First-principles data

compound & system & theory & remark & log10 of the equilibrium fractional coverage by the intact molecule, ignoring reactions (250 °C) \\
\hline
non-crystalline SiO2 with 4.1 surface OH groups per square nanometer & dichlorobis(cyclopentadienyl)hafnium adsorbed on a full inhibitor layer of acetic acid (bound by AcOH + OH* → C2H3O2* + H2O; 3.4 per nm²), surface cell area 1.45 nm², p = 10 Pa & transition-state theory on rev-vdW-DF2//r2SCAN+rVV10 & not checked against measurements; one patch of a glass that a learned potential made; the slab has a lower form; with estimated vibrations & -6.5 \\